First-principles data

compound; case; method; remark; energy of the oxygen vacancy filling reaction with half a molecule of F2 (defect charge 0 unfilled and +1 filled, Fermi level at the conduction band minimum, negative if favoured) [eV]; energy of the oxygen vacancy filling reaction with half a molecule of F2 (defect charge +2 unfilled and +1 filled, Fermi level at the conduction band minimum, negative if favoured) [eV]
F occupying the oxygen site in a-InGaZnO4 cooled from the melt at 270 K/ps; at an O site originally bonded to Ga at 1.90 Å, Zn at 1.98 Å, Zn at 2.05 Å, In at 2.19 Å; HISS; "a learned potential made the glass; not checked against measurements; one site in one model"; -5.14; -4.71